Within r2SCAN+rVV10, Ba5 I2 Pb2 (Cmce, orthorhombic) is found to have a V/N of 46 Å³ per atom. Fe3 O16 V5 (P2, monoclinic) was studied in r2SCAN+U, where its dNN(V–O) equals 1.74 Å and its dNN(Fe–O) equals 1.93 Å. Within hybrid DFT (HSE06), Fe1 Fr1 O8 Se2 (R-3, rhombohedral) is found to have a calculated band gap Eg of 4.0 eV. Within DFT (r2SCAN), Au6 Ca1 Pd5 (Cmmm, orthorhombic) is found to have an average imaginary part of the interband relative permittivity (800–2500 nm) of 28. Within DFT (r2SCAN), Au5 Cu1 Zn6 (Immm, orthorhombic) is found to have a CIELAB lightness of 85, an a* (CIELAB colour) of 3, a CIE 1976 b* coordinate of 4 and a chroma (C*ab) of 5. Within DFT (r2SCAN), Ag1 La3 Zn2 (P4/mmm, tetragonal) is found to have a calculated band gap Eg of 0.0 eV. Cu5 Y1 Zn7 (Imm2, orthorhombic) was studied in DFT (r2SCAN), where its E_f equals -0.2 eV per atom. Within r2SCAN+rVV10, BaCd2SbAs (P3m1) is found to have a Re(ε) at 633 nm of 19 and an imaginary dielectric function ε2(633 nm) of 7.8. Within hybrid DFT (HSE06), Ca2CoVO6 (P21/m) is found to have a calculated minimum direct energy gap of 2.76 eV. Within DFT (r2SCAN), Cu3 In2 Ni3 (Pmmm, orthorhombic) is found to have an interband ε2 at 3 eV of 11 and an interband ε2 at 5 eV of 8.8. Within DFT (r2SCAN), Pd1 Rh1 S4 V1 (Imma, orthorhombic) is found to have a calculated band gap Eg of 0.0 eV. Within DFT (r2SCAN), Rh4 Y1 Zn8 (I4/mmm, tetragonal) is found to have a free-carrier plasma energy without interband screening of 4.66 eV, a smallest eigenvalue of the unscreened plasma frequency tensor of 3.24 eV, an energy of the lowest plasmon mode of 13.39 eV, a plasmonic quality factor −ε1/ε2 at 633 nm of 0.27, an absorptance averaged over the solar spectrum in the opaque limit of 37 % and a T_vis of a 10 nm film of 35 %.